Computed values

(101̄0) TaFeGe surface (space group P6̄2m), slab thickness = 21.4 Å by DFT-HSE06 => magnetization M 0.84 μB/atom